HSE06 on r2SCAN geometries gives an O atom (bonded to 1 In, 1 Ga and 2 Zn; 3.51 Å from the defect) at an O vacancy (charge 0; the missing O was bonded to 2 In and 2 Zn; nearest metals Zn at 1.7 Å, In at 1.9 Å, In at 2.1 Å, Zn at 2.6 Å and Zn at 3.2 Å) in a-InGaZnO₄ (cooling rate 270 K/ps) (remark: such values missed their lab check; a learned potential made the glass) a C_Q(¹⁷O) of 2.88 MHz.